Compound & System & Theory & Remark & ΔH(298 K) relative to separated reactants [kJ mol⁻¹] \\
\hline
reactant complex of the gas-phase ligand exchange MoO2F2 + SiH3N(CH3)2 → MoO2(N(CH3)2)F + SiH3F & spin singlet & r2SCAN-D4//ωB97X-D3(BJ) & not checked against measurements & -82.2 \\
the product complex of the gas-phase reaction Si(CH3)3(OCH3) + Si(OH)2(OSiH3)2 → Si(CH3)3(OSi(OH)(OSiH3)2) + CH3OH & singlet; second reactant: a molecular model of a geminal silanol; surface modeled: silica & r2SCAN-D4//ωB97X-D3(BJ) & not checked against measurements & -59.0 \\